First-principles data

r²SCAN run on SrPdSi (space group P21/c) finished: cell volume per atom = 23.0 Å³/atom
r²SCAN+rVV10 run on PtBa8N2 (space group C2/m, no. 12) finished: cell volume per atom = 50.1 Å³/atom
r²SCAN run on Np3ScNa4N8 (space group C2/m, no. 12) finished: cell volume per atom = 14.0 Å³/atom
r²SCAN run on RhCuLiF6 (space group C2/c, no. 15) finished: cell volume per atom = 10.8 Å³/atom
r²SCAN+U run on Ti2AlO5 (space group Cmcm, no. 63) finished: cell volume per atom = 10.9 Å³/atom
r²SCAN+U run on CrKRb2OF5 (space group Fmm2, no. 42) finished: cell volume per atom = 16.9 Å³/atom
r²SCAN run on HfTiP (space group Pnma) finished: cell volume per atom = 16.1 Å³/atom
r²SCAN run on Ru2La2CP2 (space group C2/m, no. 12) finished: cell volume per atom = 18.4 Å³/atom
r²SCAN run on Zn2AgSr (space group R3m, no. 160) finished: cell volume per atom = 23.6 Å³/atom
r²SCAN+U run on CoIn(BO3)2 (space group R-3) finished: cell volume per atom = 9.1 Å³/atom
r²SCAN run on Sr2Pt3Al4Ge (space group P-4m2) finished: cell volume per atom = 20.0 Å³/atom
r²SCAN+rVV10 run on Bi2La4PN2 (space group C2/m, no. 12) finished: cell volume per atom = 29.8 Å³/atom